the reaction RhCp(CO)2(g) → Rh(s) + 5/2 C2H2(g) + 2 CO(g) was studied in rev-vdW-DF2 (remark: this method missed its lab check, putting depositions too far uphill), where its E_elec(products) − E_elec(reactants) equals 6.61 eV, its ΔG_rxn (200 °C, each gas at 1 bar) equals 3.69 eV, its ΔG_rxn (300 °C, each gas at 1 bar) equals 3.15 eV and its ΔG_rxn (400 °C, each gas at 1 bar) equals 2.61 eV. the reaction RuCp2(g) + CH3CH(CH3)OH(g) → Ru(s) + 2 CpH(g) + CH3C(CH2)OH(g) was studied in RPBE//rev-vdW-DF2 (remark: this method missed its lab check, putting depositions too far uphill), where its E_elec(products) − E_elec(reactants) equals 1.13 eV, its ΔG_rxn (200 °C, each gas at 1 bar) equals 0.09 eV, its ΔG_rxn (300 °C, each gas at 1 bar) equals -0.11 eV and its ΔG_rxn (400 °C, each gas at 1 bar) equals -0.30 eV. the reaction MoI4(g) + 2 H2O(g) → Mo(s) + O2(g) + 4 HI(g) was studied in r²SCAN+rVV10//rev-vdW-DF2 (remark: this method missed its lab check, putting depositions too far uphill), where its E_elec(products) − E_elec(reactants) equals 6.32 eV, its ΔG_rxn (200 °C, each gas at 1 bar) equals 4.71 eV, its ΔG_rxn (300 °C, each gas at 1 bar) equals 4.48 eV and its ΔG_rxn (400 °C, each gas at 1 bar) equals 4.24 eV. Within RPBE//rev-vdW-DF2, the reaction Ir(MeCp)(chd)(g) + 63/2 H2O2(g) → Ir(s) + 12 CO2(g) + 39 H2O(g) (chd: 1,3-cyclohexadiene) (remark: this method missed its lab check, putting depositions too far uphill) is found to have an E_elec(products) − E_elec(reactants) of -100.78 eV, a ΔG_rxn (200 °C, each gas at 1 bar) of -113.42 eV, a ΔG_rxn (300 °C, each gas at 1 bar) of -115.92 eV and a ΔG_rxn (400 °C, each gas at 1 bar) of -118.35 eV.